Simulation summary

Task: estimate the rev-vdW-DF2 result for TaCl$_{5}$/TaSi$_{2}$(10$\bar{1}$2) (Si termination, N(CH$_{3}$)$_{2}$ precoverage 3.9 nm⁻²) (periodic surface cell of 1.53 square nanometres) (remark: this method missed its lab check on clean surfaces; it binds differently on the clean surface).
Answer: adsorption energy penalty vs. the clean surface (positive = weaker binding) 1.16 eV

Q: What does rev-vdW-DF2 give for adsorbed SiH$_{3}$N(CH$_{3}$)$_{2}$ on a NiSi(111) surface terminated by nickel and silicon and already carrying 1.9 acetylacetonate ligands per square nanometer (1.54 nm² cell, acac: acetylacetonate) (remark: this method missed its lab check on clean surfaces; an adsorbed state may be short-lived; it may split as it lands; the clean surface's cell may differ in width; it binds differently on the clean surface)?
A: The adsorption energy penalty vs. the clean surface (positive = weaker binding) is 0.73 eV.

Task: estimate the r2SCAN+rVV10//rev-vdW-DF2 result for CHOH on N(CH$_{3}$)$_{2}$-precovered Mo(110) (4.5 N(CH$_{3}$)$_{2}$/nm²) (periodic surface cell of 1.12 square nanometres) (remark: the same calculation in rev-vdW-DF2 missed its lab check on clean surfaces; an adsorbed state may be short-lived).
Answer: adsorption energy penalty vs. the clean surface (positive = weaker binding) 0.28 eV

Q: What does RPBE//rev-vdW-DF2 give for CH$_{2}$ on Ru(0001) precovered with 1.3 ethylbenzene molecules per nm² (1.59 nm² cell, PhEt: ethylbenzene) (remark: the same calculation in rev-vdW-DF2 missed its lab check on clean surfaces; the clean surface's cell may differ in width)?
A: The adsorption energy penalty vs. the clean surface (positive = weaker binding) is 0.07 eV.